{"formula": "initially clean Cu(111) with 18.2 S atoms added per nm²", "case": "recoil ejection of S from the surface, 5.235 eV primary knock-on atom S in the topmost position, 3 S–Cu bonds to the slab, directed along the normal toward vacuum, 0.66 nm² cell, 0 K, one simulation", "xc": "r2SCAN molecular dynamics", "upward displacement of the S atom at 9.6 fs [Å]": 0.52, "upward displacement of the S atom at 21.47 fs [Å]": 1.05, "upward displacement of the S atom at 37.21 fs [Å]": 1.57, "upward displacement of the S atom at 54.62 fs [Å]": 2.01, "upward displacement of the S atom at 84.21 fs [Å]": 2.54, "upward displacement of the S atom at 122.43 fs [Å]": 3.02}